DFT results

r2SCAN+rVV10 run on NpTlCsSe₃ (P2₁/m) finished: 5p orbital population per Cs atom (occupied states) = 5.9, mean energy of the filled cesium 5p states measured from the valence band edge = -8.42 eV, 6s orbital population per Tl atom (occupied states) = 1.8, mean energy of the filled thallium 6s states measured from the valence band edge = -4.07 eV, 6p orbital population per Tl atom (occupied states) = 1.1, 6d orbital population per Np atom (occupied states) = 2.3
DFT-r2SCAN run on GaIrRuTi (F4̄3m) finished: 4s orbital population per Ga atom (occupied states) = 1.1, mean energy of the filled gallium 4s states measured from the valence band edge = -8.35 eV, 4p orbital population per Ga atom (occupied states) = 2.4, mean energy of the filled gallium 4p states measured from the valence band edge = -4.72 eV
DFT-r2SCAN run on AlAcSeO₆ (P312) finished: 3p orbital population per Al atom (occupied states) = 0.6, mean energy of the filled aluminum 3p states measured from the valence band edge = -3.60 eV, 6d orbital population per Ac atom (occupied states) = 1.0, mean energy of the filled actinium 6d states measured from the valence band edge = -2.68 eV, 5f orbital population per Ac atom (occupied states) = 0.4, mean energy of the filled actinium 5f states measured from the valence band edge = -2.02 eV
r2SCAN+rVV10 run on C₁₃H₁₀Br₂N₂O (C2/c) finished: 2p orbital population per N atom (occupied states) = 3.8, mean energy of the filled nitrogen 2p states measured from the valence band edge = -5.91 eV, 4p orbital population per Br atom (occupied states) = 5.0, mean energy of the filled bromine 4p states measured from the valence band edge = -2.44 eV
DFT-r2SCAN run on TaTi₂Zr₃N₆ (C2/m) finished: 4d orbital population per Zr atom (occupied states) = 2.5, occupied Zr 4d band center relative to the Fermi level = -4.45 eV, 3d orbital population per Ti atom (occupied states) = 2.5, occupied Ti 3d band center relative to the Fermi level = -3.74 eV, 5d orbital population per Ta atom (occupied states) = 3.2, occupied Ta 5d band center relative to the Fermi level = -4.70 eV
DFT-r2SCAN run on DyPS4 (I41/acd) finished: 5d orbital population per Dy atom (occupied states) = 1.7, 3p orbital population per P atom (occupied states) = 2.8, 3p orbital population per S atom (occupied states) = 4.6, mean energy of the filled sulfur 3p states measured from the valence band edge = -2.31 eV
DFT-r2SCAN run on ordered RhGe₀.₂₅Si₀.₇₅ (Pm) finished: 3p orbital population per Si atom (occupied states) = 2.6, occupied Si 3p band center relative to the Fermi level = -4.23 eV
r2SCAN+U run on TiScLa₂O₆ (P2₁/c) finished: 3d orbital population per Ti atom (occupied states) = 2.1, mean energy of the filled titanium 3d states measured from the valence band edge = -3.54 eV, 2p orbital population per O atom (occupied states) = 4.9, mean energy of the filled oxygen 2p states measured from the valence band edge = -4.65 eV
r2SCAN+rVV10 run on CuY₂TlTe₄ (Cmcm) finished: 6s orbital population per Tl atom (occupied states) = 1.9, mean energy of the filled thallium 6s states measured from the valence band edge = -4.92 eV, 6p orbital population per Tl atom (occupied states) = 1.0, 4d orbital population per Y atom (occupied states) = 1.9, 3d orbital population per Cu atom (occupied states) = 9.8, mean energy of the filled copper 3d states measured from the valence band edge = -2.20 eV
r2SCAN+U run on FeMnLaO₅ (Pbam) finished: 5d orbital population per La atom (occupied states) = 1.1, mean energy of the filled lanthanum 5d states measured from the valence band edge = -3.38 eV, 4f orbital population per La atom (occupied states) = 0.2, mean energy of the filled lanthanum 4f states measured from the valence band edge = -2.43 eV, 3d orbital population per Mn atom (occupied states) = 4.8, mean energy of the filled manganese 3d states measured from the valence band edge = -4.51 eV
DFT-r2SCAN run on V6RuGe (Pm-3) finished: 3d orbital population per V atom (occupied states) = 4.0, occupied V 3d band center relative to the Fermi level = -1.79 eV, 4d orbital population per Ru atom (occupied states) = 7.3, occupied Ru 4d band center relative to the Fermi level = -3.18 eV, 4s orbital population per Ge atom (occupied states) = 1.4, occupied Ge 4s band center relative to the Fermi level = -9.93 eV
DFT-r2SCAN run on Ga₃CoNb₂ (P6₃/mmc) finished: 4d orbital population per Nb atom (occupied states) = 4.3, occupied Nb 4d band center relative to the Fermi level = -2.13 eV, 3d orbital population per Co atom (occupied states) = 7.8, occupied Co 3d band center relative to the Fermi level = -2.10 eV, 4s orbital population per Ga atom (occupied states) = 0.9, occupied Ga 4s band center relative to the Fermi level = -7.72 eV
DFT-r2SCAN run on La2PtCuZn4 (Amm2) finished: 5d orbital population per La atom (occupied states) = 2.8, occupied La 5d band center relative to the Fermi level = -2.53 eV, 4f orbital population per La atom (occupied states) = 0.2, occupied La 4f band center relative to the Fermi level = -1.76 eV, 5d orbital population per Pt atom (occupied states) = 9.1, occupied Pt 5d band center relative to the Fermi level = -3.60 eV
DFT-r2SCAN run on Cr₂Ca₆N₆H (R3̄) finished: 3d orbital population per Cr atom (occupied states) = 4.5, mean energy of the filled chromium 3d states measured from the valence band edge = -3.31 eV, 2p orbital population per N atom (occupied states) = 4.5, mean energy of the filled nitrogen 2p states measured from the valence band edge = -3.41 eV, 1s orbital population per H atom (occupied states) = 1.6, mean energy of the filled hydrogen 1s states measured from the valence band edge = -4.09 eV
DFT-r2SCAN run on Zn₂HfSc₂ (Cmcm) finished: 3d orbital population per Sc atom (occupied states) = 2.1, occupied Sc 3d band center relative to the Fermi level = -1.36 eV, 5d orbital population per Hf atom (occupied states) = 3.4, occupied Hf 5d band center relative to the Fermi level = -1.59 eV, 3d orbital population per Zn atom (occupied states) = 9.9, occupied Zn 3d band center relative to the Fermi level = -7.25 eV
DFT-r2SCAN run on La3Pd4Ge4 (Immm) finished: 4s orbital population per Ge atom (occupied states) = 1.4, occupied Ge 4s band center relative to the Fermi level = -8.76 eV, 4p orbital population per Ge atom (occupied states) = 2.9, occupied Ge 4p band center relative to the Fermi level = -2.70 eV
DFT-r2SCAN run on beta-elemental tantalum (P4̄2₁m) finished: 5d orbital population per Ta atom (occupied states) = 4.0, occupied Ta 5d band center relative to the Fermi level = -1.82 eV
r2SCAN+rVV10 run on Ba₄SbTe₂ (I4₁/amd) finished: 5s orbital population per Te atom (occupied states) = 1.9, occupied Te 5s band center relative to the Fermi level = -11.55 eV, 5p orbital population per Te atom (occupied states) = 5.4, occupied Te 5p band center relative to the Fermi level = -3.34 eV
r2SCAN+U run on chenite (Pb₄CuS₂O₁₄H₆) finished: 1s orbital population per H atom (occupied states) = 0.3, mean energy of the filled hydrogen 1s states measured from the valence band edge = -5.82 eV, 3p orbital population per S atom (occupied states) = 1.2, mean energy of the filled sulfur 3p states measured from the valence band edge = -6.24 eV, 2p orbital population per O atom (occupied states) = 4.9, mean energy of the filled oxygen 2p states measured from the valence band edge = -3.04 eV
DFT-r2SCAN run on SnIn₂ (I4/mmm) finished: 5s orbital population per In atom (occupied states) = 1.4, occupied In 5s band center relative to the Fermi level = -4.45 eV, 5p orbital population per In atom (occupied states) = 1.7, occupied In 5p band center relative to the Fermi level = -3.76 eV, 5s orbital population per Sn atom (occupied states) = 1.6, occupied Sn 5s band center relative to the Fermi level = -6.46 eV
DFT-r2SCAN run on Al₂Ag₃Mg₃ (Immm) finished: 4d orbital population per Ag atom (occupied states) = 9.8, occupied Ag 4d band center relative to the Fermi level = -5.72 eV, 3p orbital population per Al atom (occupied states) = 2.6, occupied Al 3p band center relative to the Fermi level = -3.83 eV
r2SCAN+rVV10 run on GdK₃As₂S₈ (C2/c) finished: 3p orbital population per K atom (occupied states) = 6.0, mean energy of the filled potassium 3p states measured from the valence band edge = -12.86 eV, 5d orbital population per Gd atom (occupied states) = 1.8, 4f orbital population per Gd atom (occupied states) = 7.1, mean energy of the filled gadolinium 4f states measured from the valence band edge = -4.33 eV, 4s orbital population per As atom (occupied states) = 1.4
DFT-r2SCAN run on Ru₂MgSrO₈ (P3̄m1) finished: 4d orbital population per Ru atom (occupied states) = 5.4, mean energy of the filled ruthenium 4d states measured from the valence band edge = -5.80 eV, 2p orbital population per O atom (occupied states) = 4.9, mean energy of the filled oxygen 2p states measured from the valence band edge = -3.96 eV
DFT-r2SCAN run on Ni₇Si₈ (P2/m) finished: 3d orbital population per Ni atom (occupied states) = 8.9, occupied Ni 3d band center relative to the Fermi level = -2.86 eV, 3p orbital population per Si atom (occupied states) = 2.9, occupied Si 3p band center relative to the Fermi level = -4.59 eV
r2SCAN+U+rVV10 run on Co₂CdTlCl₈ (P1̄) finished: 6s orbital population per Tl atom (occupied states) = 2.0, mean energy of the filled thallium 6s states measured from the valence band edge = -3.09 eV, 6p orbital population per Tl atom (occupied states) = 0.7, 4d orbital population per Cd atom (occupied states) = 10, mean energy of the filled cadmium 4d states measured from the valence band edge = -7.02 eV, 3d orbital population per Co atom (occupied states) = 7.1
DFT-r2SCAN run on Ag₆SbO₆ (P3̄1c) finished: 2p orbital population per O atom (occupied states) = 5.1, occupied O 2p band center relative to the Fermi level = -3.72 eV
r2SCAN+rVV10 run on C₄H₁₂B₁₀O₄ (P1̄) finished: 2p orbital population per C atom (occupied states) = 2.4, mean energy of the filled carbon 2p states measured from the valence band edge = -5.47 eV, 1s orbital population per H atom (occupied states) = 0.8, mean energy of the filled hydrogen 1s states measured from the valence band edge = -2.73 eV, 2p orbital population per B atom (occupied states) = 2.2, mean energy of the filled boron 2p states measured from the valence band edge = -2.75 eV
r2SCAN+rVV10 run on CuBa₈N₂ (C2/m) finished: 5p orbital population per Ba atom (occupied states) = 6.0, occupied Ba 5p band center relative to the Fermi level = -14.20 eV, 3d orbital population per Cu atom (occupied states) = 9.9, occupied Cu 3d band center relative to the Fermi level = -3.00 eV, 2p orbital population per N atom (occupied states) = 4.7, occupied N 2p band center relative to the Fermi level = -2.08 eV
DFT-r2SCAN run on NbZrGeC (P3̄m1) finished: 4p orbital population per Ge atom (occupied states) = 2.8, occupied Ge 4p band center relative to the Fermi level = -2.86 eV, 2p orbital population per C atom (occupied states) = 3.2, occupied C 2p band center relative to the Fermi level = -3.86 eV
r2SCAN+rVV10 run on MnK₂Se₂S (P1̄) finished: 3p orbital population per S atom (occupied states) = 4.8, mean energy of the filled sulfur 3p states measured from the valence band edge = -3.10 eV
r2SCAN+rVV10 run on Ba₃Sb₂F (Cmcm) finished: 2p orbital population per F atom (occupied states) = 5.7, occupied F 2p band center relative to the Fermi level = -6.25 eV
DFT-r2SCAN run on GaTiZr₂ (P4/mmm) finished: 4p orbital population per Ga atom (occupied states) = 2.6, occupied Ga 4p band center relative to the Fermi level = -2.23 eV